compound; symmetry; case; functional; average DOS within approximately ±0.4 eV of the Fermi level [states/eV per atom]
Sc5GeTe5; P-1; Br substituting for Te (site 3 of 3), 1 in 15; r2SCAN meta-GGA; 0.356